With MGGAC, we obtain for Al6ScBP8 (P3m1, #156) (remark: doubtful) an average electron effective mass of 3.76 m_e.

With DFT (PBEsol), we obtain for TaW2Al (Fm-3m) a cell volume per atom of 15.9 Å3/atom.